Simulation summary

When ordered Sn₀.₅Ge₀.₅O (space group P4/nmm, No. 129) (biaxial ε∥ = +4.5%, (001) plane) is calculated with r2SCAN+rVV10, the lowest optical phonon frequency at Γ (imaginary shown as negative) is -170.6 cm^-1.